crystal & system & method & strongest force attracting the SiCl species back towards the surface [eV/Å] & SiCl displacement along the outward normal at peak force [angstrom] & ejection angle from the surface normal as the SiCl clears the surface [deg] & in-plane centre-of-mass kinetic energy of the SiCl group as it comes free [eV] & rovibrational kinetic energy of SiCl as it clears the surface [eV] & kinetic energy in the slab upon escape of the SiCl species [eV] \\
\hline
Si0.5Ge0.5(100)-(2 × 1) with singly H-capped dimer atoms and 6.5 × 10¹⁴ cm⁻² of H replaced by Cl & recoil ejection of SiCl from the surface, T = 0 K, supercell area 1.22 nm², one trajectory following a 7.543 eV outward normal recoil of the whole SiCl species, with its Si atom 2.03 Å deeper than the topmost atom and 3 Si–Ge bonds to the surface & r2SCAN molecular dynamics & 4.25 & 1.07 & 20 & 0.09 & 0.13 & 0.59 \\
α-cristobalite SiO2(101) with 4.9 Cl per nm² & recoil ejection of SiCl from the surface, kick along the outward normal to the group SiCl as a whole, which has 3 Si-O bonds to the surface and whose Si lies 1.88 Å below the highest atom, 1.63 nm² cell at 0 K, one trajectory after a recoil of 39.05 eV & r2SCAN molecular dynamics & 11.92 & 0.960 & 8 & 0.34 & 0.19 & 1.01 \\